Simulation summary

Formula & Case & Theory & Result \\
\hline
first TS of Si-N bond scission by the H$_2$F$_3$⁻ ion in aqueous solution (Si(NHSiH$_3$)(NH$_2$)$_2$-NH$_2$ cluster model of silicon nitride) & 3 further explicit waters, etchant at 1 mol/L, associative path; at this point: Si-F forms & B3LYP-D4/C-PCM & distance between the central Si and the leaving N 1.723 Å; imaginary frequency magnitude 115 cm⁻¹; internuclear distance of the nascent Si–F bond 2.365 Å; attack angle relative to the bond to the leaving group 178 ° \\
intermediate along the aqueous pathway breaking the Si–N bond of the Si3N4 model cluster Si(OH)$_3$-NH$_2$ with HF & no further explicit waters, etchant at 1 mol/L, associative path; at this point: adduct & B3LYP-D4/C-PCM & distance between the central Si and the leaving N 1.953 Å; Si–F bond distance (new bond) 1.711 Å; angle between the newly formed bond and the leaving-group bond 180 ° \\
the sixth transition state in the aqueous cleavage of the Si-N bond of SiF3-N(SiH3)2 (a cluster model of silicon nitride) by H3PO4 & 2 further explicit waters, etchant at 1 mol/L, associative path; at this point: Si-N breaks and H transfer & B3LYP-D4/C-PCM & distance between the central Si and the leaving N 2.918 Å; imaginary frequency magnitude 55 cm⁻¹ \\
first saddle point for aqueous H$_3$PO$_4$/H$_3$O⁺ cleavage of the Si-N bond of Si(NHSiH$_3$)F$_2$-NHSiH$_3$, a cluster model of SiN_x, with H$_3$PO$_4$ as the etchant & 3 further explicit waters, etchant at 1 mol/L, its parts already together, associative path; at this point: Si-O forms & B3LYP-D4/C-PCM & distance between the central Si and the leaving N 1.666 Å; imaginary frequency magnitude 35 cm⁻¹; internuclear distance of the nascent Si–O bond 2.684 Å; attack angle relative to the bond to the leaving group 75 ° \\
fifth intermediate in the aqueous cleavage of the Si-N bond of Si(NH2)2(OH)-NH2 (a cluster model of silicon nitride) by F⁻ & 3 further explicit waters, etchant at 1 mol/L, associative path; at this point: adduct & B3LYP-D4/C-PCM & distance between the central Si and the leaving N 2.145 Å; Si–F bond distance (new bond) 1.731 Å; angle between the newly formed bond and the leaving-group bond 173 ° \\
reactant complex of the gas-phase silylation Sc(N(CH3)2)3 + Si2H6 → Sc(N(CH3)2)2(SiH3) + SiH3N(CH3)2 & singlet & ωB97X-D3(BJ) & Si–N distance (bond formed in the reaction) 3.23 Å; silicon-nitrogen bond order from Mayer analysis for the bond that the reaction forms 0.04 \\
TS2 of Si-N bond scission in the SiF$_3$-NHSiH$_3$ cluster (silicon nitride model) under aqueous acid hydrolysis by H$_3$O⁺ & 4 further explicit waters, etchant at 1 mol/L, associative path; at this point: 2 H transfers & B3LYP-D4/C-PCM & distance between the central Si and the leaving N 1.784 Å; imaginary frequency magnitude 956 cm⁻¹ \\
first TS of Si-N bond scission by the HF$_2$⁻ ion in aqueous solution (Si(NH$_2$)$_2$(OH)-NHSiH$_3$ cluster model of silicon nitride) & 6 further explicit waters, etchant at 1 mol/L, associative path; at this point: Si-F forms & B3LYP-D4/C-PCM & distance between the central Si and the leaving N 1.705 Å; imaginary frequency magnitude 130 cm⁻¹; internuclear distance of the nascent Si–F bond 2.332 Å; attack angle relative to the bond to the leaving group 80 ° \\
second transition structure along the aqueous pathway for H$_3$PO$_4$-facilitated Si–N scission by water in SiCN modeled as a SiF$_3$-N(CH$_3$)SiH$_3$ cluster & 3 further explicit waters, etchant at 1 mol/L, associative path; at this point: 2 H transfers & B3LYP-D4/C-PCM & distance between the central Si and the leaving N 1.789 Å; imaginary frequency magnitude 935 cm⁻¹ \\
an intermediate of the gas-phase ligand exchange Co(Me-amd)2 + SiH2Cl2 → Co(Me-amd)Cl + SiH2ClN(C(CH3)(NCH3))(CH3) & quartet, with both the old and the new bonds; Me-amd: N,N'-dimethylacetamidinate & ωB97X-D3(BJ) & Si–N distance (bond formed in the reaction) 1.89 Å; silicon-nitrogen bond order from Mayer analysis for the bond that the reaction forms 0.83 \\
the first transition state in the aqueous cleavage of the Si-N bond of Si(CH3)3-NHSiH3 (a cluster model of SiCN) by F⁻ with NH4⁺ & 3 further explicit waters, etchant at 1 mol/L, its parts already together, associative path; at this point: Si-F forms & B3LYP-D4/C-PCM & distance between the central Si and the leaving N 1.927 Å; imaginary frequency magnitude 86 cm⁻¹; internuclear distance of the nascent Si–F bond 2.467 Å; attack angle relative to the bond to the leaving group 178 ° \\
the first transition state in the aqueous cleavage of the Si-N bond of Si(NH2)(OH)2-NHSiH3 (a cluster model of silicon nitride) by two HF & 3 further explicit waters, etchant at 1 mol/L, its parts already together, associative path; at this point: Si-F forms and H transfer & B3LYP-D4/C-PCM & distance between the central Si and the leaving N 1.697 Å; imaginary frequency magnitude 148 cm⁻¹; internuclear distance of the nascent Si–F bond 2.424 Å; attack angle relative to the bond to the leaving group 81 ° \\
intermediate of the gas-phase reaction Hf(N(CH3)2)3Cp + Si(NH2)4 → Hf(N(CH3)2)2(NH2)Cp + Si(NH2)3(N(CH3)2) & singlet, with both the old and the new bonds; second reactant: a molecular model of an amino group; surface modeled: silicon nitride & ωB97X-D3(BJ) & Si–N distance (bond formed in the reaction) 1.98 Å; silicon-nitrogen bond order from Mayer analysis for the bond that the reaction forms 0.72 \\
second reaction intermediate for cleavage of the Si–N bond in Si(NHSiH$_3$)(OH)$_2$-NHSiH$_3$ (silicon nitride cluster model) by HF$_2$⁻ in aqueous solution & 3 further explicit waters, etchant at 1 mol/L, associative path; at this point: adduct & B3LYP-D4/C-PCM & distance between the central Si and the leaving N 1.740 Å; Si–F bond distance (new bond) 1.710 Å; angle between the newly formed bond and the leaving-group bond 91 ° \\
intermediate along the aqueous pathway breaking the Si–N bond of the Si3N4 model cluster Si(OH)$_2$F-NHSiH$_3$ with anionic H$_2$F$_3$⁻ & 3 further explicit waters, etchant at 1 mol/L, associative path; at this point: adduct & B3LYP-D4/C-PCM & distance between the central Si and the leaving N 1.966 Å \\
first TS of Si-N bond scission by the HF$_2$⁻ ion in aqueous solution (Si(OH)$_3$-NHSiH$_3$ cluster model of silicon nitride) & no further explicit waters, etchant at 1 mol/L, associative path; at this point: Si-F forms & B3LYP-D4/C-PCM & distance between the central Si and the leaving N 1.722 Å; imaginary frequency magnitude 107 cm⁻¹; internuclear distance of the nascent Si–F bond 2.092 Å; attack angle relative to the bond to the leaving group 84 ° \\
the intermediate in the aqueous cleavage of the Si-N bond of SiH(OH)2-NHSiH3 (a cluster model of silicon nitride) by H2PO4⁻ & 3 further explicit waters, etchant at 1 mol/L, associative path; at this point: adduct & B3LYP-D4/C-PCM & distance between the central Si and the leaving N 2.080 Å \\
first TS of Si-N bond scission by the OH⁻ ion in aqueous solution (Si(NH$_2$)$_2$(OH)-NHSiH$_3$ cluster model of silicon nitride) & 6 further explicit waters, etchant at 1 mol/L, associative path; at this point: Si-O forms and H transfer & B3LYP-D4/C-PCM & distance between the central Si and the leaving N 1.724 Å; imaginary frequency magnitude 98 cm⁻¹; internuclear distance of the nascent Si–O bond 2.318 Å; attack angle relative to the bond to the leaving group 84 ° \\
second transition state (TS2) of neutral aqueous hydrolysis of the Si–N bond in the Si3N4 cluster model SiF$_3$–NHSiH$_3$ & 2 further explicit waters, in pure water, associative path; at this point: Si-O forms & B3LYP-D4/C-PCM & distance between the central Si and the leaving N 1.730 Å; imaginary frequency magnitude 56 cm⁻¹; internuclear distance of the nascent Si–O bond 2.624 Å; attack angle relative to the bond to the leaving group 83 ° \\
TS1 for HF cleavage of the Si-N bond in Si(NH$_2$)$_2$(OH)-N(SiH$_3$)$_2$, a Si3N4 cluster model, in the presence of H$_3$PO$_4$ in water & 3 further explicit waters, etchant at 1 mol/L, its parts already together, associative path; at this point: Si-O forms & B3LYP-D4/C-PCM & distance between the central Si and the leaving N 1.718 Å; imaginary frequency magnitude 70 cm⁻¹; internuclear distance of the nascent Si–O bond 2.362 Å; attack angle relative to the bond to the leaving group 86 ° \\
third intermediate of the wet etch of Si₃N₄ by aqueous H$_2$PO$_4$⁻, for cleavage of the Si-N bond of the cluster Si(NH$_2$)F$_2$-N(SiH$_3$)$_2$ & 3 further explicit waters, etchant at 1 mol/L, associative path; at this point: adduct & B3LYP-D4/C-PCM & distance between the central Si and the leaving N 1.796 Å \\
INT1 for aqueous H$_3$PO$_4$/H$_3$O⁺ cleavage of the Si-N bond in Si(OH)F$_2$-NHSiH$_3$, a silicon nitride cluster model & 3 further explicit waters, etchant at 1 mol/L, its parts already together, associative path; at this point: adduct & B3LYP-D4/C-PCM & distance between the central Si and the leaving N 1.731 Å \\
first transition structure for solution-phase (water) scission of the Si–N linkage of Si(NH$_2$)$_2$(OH)–N(SiH$_3$)$_2$, a silicon nitride cluster model, by OH⁻ with N(CH$_3$)$_4$⁺ & 3 further explicit waters, etchant at 1 mol/L, its parts already together, associative path; at this point: Si-O forms and H transfer & B3LYP-D4/C-PCM & distance between the central Si and the leaving N 1.772 Å; imaginary frequency magnitude 134 cm⁻¹; internuclear distance of the nascent Si–O bond 2.546 Å; attack angle relative to the bond to the leaving group 174 ° \\
fourth transition state for breaking the Si-N bond of Si(NH$_2$)$_2$(OH)-NHSiH$_3$ by HF in water, with Si(NH$_2$)$_2$(OH)-NHSiH$_3$ as a cluster model of silicon nitride & 2 further explicit waters, etchant at 1 mol/L, associative path; at this point: Si-F forms & B3LYP-D4/C-PCM & distance between the central Si and the leaving N 1.725 Å; imaginary frequency magnitude 125 cm⁻¹; internuclear distance of the nascent Si–F bond 2.641 Å; attack angle relative to the bond to the leaving group 174 ° \\
INT2 for Si–N cleavage by HF in the SiCN cluster model SiF$_3$-N(CH$_3$)$_2$ in aqueous solution & 3 further explicit waters, etchant at 1 mol/L, associative path; at this point: adduct & B3LYP-D4/C-PCM & distance between the central Si and the leaving N 1.926 Å \\
first transition state in the aqueous cleavage of the Si-N bond of Si(OH)F2-NHSiH3 (a cluster model of silicon nitride) by F⁻ with NH4⁺ & 3 further explicit waters, etchant at 1 mol/L, its parts already together, associative path; at this point: Si-F forms & B3LYP-D4/C-PCM & distance between the central Si and the leaving N 1.697 Å; imaginary frequency magnitude 98 cm⁻¹; internuclear distance of the nascent Si–F bond 2.394 Å; attack angle relative to the bond to the leaving group 79 ° \\
intermediate in the aqueous cleavage of the Si-N bond of Si(OSi(OH)3)(OH)2-NHSiH3 (a cluster model of nitride with silica on it) by HF with HCl & 3 further explicit waters, etchant at 1 mol/L, its parts already together, associative path; at this point: adduct & B3LYP-D4/C-PCM & distance between the central Si and the leaving N 1.967 Å; Si–F bond distance (new bond) 1.726 Å; angle between the newly formed bond and the leaving-group bond 177 ° \\
the third intermediate in the aqueous cleavage of the Si-N bond of SiF3-NHSiH3 (a cluster model of silicon nitride) by F⁻ & 2 further explicit waters, etchant at 1 mol/L, associative path; at this point: adduct & B3LYP-D4/C-PCM & distance between the central Si and the leaving N 1.996 Å; Si–O bond distance (new bond) 1.751 Å; angle between the newly formed bond and the leaving-group bond 89 ° \\
sixth intermediate in the aqueous cleavage of the Si-N bond of Si(NH2)2(OH)-NHSiH3 (a cluster model of silicon nitride) by HF & 6 further explicit waters, etchant at 1 mol/L, associative path; at this point: adduct & B3LYP-D4/C-PCM & distance between the central Si and the leaving N 2.047 Å; Si–F bond distance (new bond) 1.743 Å; angle between the newly formed bond and the leaving-group bond 83 ° \\
third transition state in the aqueous cleavage of the Si-N bond of SiH(OH)2-NHSiH3 (a cluster model of silicon nitride) by F⁻ with NH4⁺ & 3 further explicit waters, etchant at 1 mol/L, its parts already together, associative path; at this point: Si-N breaks and H transfer & B3LYP-D4/C-PCM & distance between the central Si and the leaving N 2.117 Å; imaginary frequency magnitude 749 cm⁻¹ \\